compound, space group, system, method, remark, result, experiment
triclinic SnPb7Se8, P-1, "neutral vacancy on the selenium sublattice (site 2 of 4), 32-atom simulation cell, with respect to the elemental phases", HSE06, doubtful: it includes the strain energy of another functional's geometry, E_f 2.43 eV, -
tetragonal Zn2CoFeHf8, I4/mmm, -, r2SCAN, -, net spin moment 0.11 μB per atom, -
Rh3Co7, Amm2, "(010) surface, 12.8 Å film", PBEsol, -, vacuum work function 4.48 eV, -
rhombohedral Al3Ag4, R3m, "neutral interstitial silver, 28-atom host supercell, Al-rich regime", r²SCAN-L, doubtful: it includes the strain energy of another functional's geometry, E_f 3.71 eV, -
trigonal AgCoRu2(11-20) surface, P3m1, film 8.1 angstroms in thickness, r2SCAN, doubtful, vacuum work function 4.23 eV, -
antifluorite Mg2Ge, Fm-3m, -, r2SCAN, -, unit-cell parameter a 6.355 Å; D_calc 3.138 g/cm³; average nearest-neighbor distance 2.752 Å; shortest interatomic distance d_min 2.752 Å, "a = 6.38 Å (antifluorite, 298 K), density 3.09 g/cm³ (298 K)"
NaCl-type InTe, -, "gadolinium substitutional on indium, 1 of 16 replaced", r2SCAN, -, DOS within ~0.4 eV of EF 0.430 states/eV per atom; spin polarization near the Fermi level 0.22 %; total magnetic moment per cell 7.262 Bohr magnetons; maximum local spin moment 7.086 Bohr magnetons, -
triclinic ordered GaSe0.375S0.625, P1, "arsenic substitutional on selenium (site 1 of 3), 1 of 6 replaced", r²SCAN+D3(BJ), doubtful, substitution energy 1.92 eV, -